DFT results

formula, space group, case, method, remark, result, measured
Ba₂PdAuP₂, No. 187, pressurized to 2 GPa, r²SCAN, "doubtful: the average over energy may be far from the value at the Fermi level itself, and can even change the other way", electronic density of states near the Fermi level (within about 0.2 eV) 0.191 states/eV per atom, -
face-centered cubic silver, -, +1% [110] uniaxial strain, WC, -, "electronic density of states near the Fermi level (within about 0.2 eV) 0.259 states/eV per atom; mean magnitude of the group velocity on the Fermi surface 14.49 10⁵ m/s; orientationally averaged unscreened plasma frequency 9.289 eV; product of resistivity and electron mean free path, averaged over directions 8.396 10⁻¹⁶ Ω m²; elastic strain energy 0.219 meV per atom; uniaxial stress σ (positive in tension) 0.709 GPa", unstrained Ag (Fm-3m): plasma energy = 9.2 eV (Drude plasma energy)
Sn₂Zn₂SeTe₃, No. 160, -, r²SCAN+rVV10+SOC, -, electronic density of states near the Fermi level (within about 0.2 eV) 0.087 states/eV per atom, -
BaSrMg₄, No. 44, -, rev-vdW-DF2, -, electronic density of states near the Fermi level (within about 0.2 eV) 0.815 states/eV per atom, -
V₅Si, No. 65, -, GGA-PBEsol, -, electronic density of states near the Fermi level (within about 0.2 eV) 0.960 states/eV per atom, -
ScAg₄Al, No. 216, lattice fixed to that of ScCu₄Al, r²SCAN, -, electronic density of states near the Fermi level (within about 0.2 eV) 0.223 states/eV per atom, -
B2 CoGa, Pm-3m, -, GGA-PBEsol, "doubtful: the average over energy may be far from the value at the Fermi level itself, and can even change the other way", electronic density of states near the Fermi level (within about 0.2 eV) 0.711 states/eV per atom; mean magnitude of the group velocity on the Fermi surface 2.634 10⁵ m/s, -
W₃NbC₄, No. 35, -, revTPSS, -, electronic density of states near the Fermi level (within about 0.2 eV) 0.361 states/eV per atom, -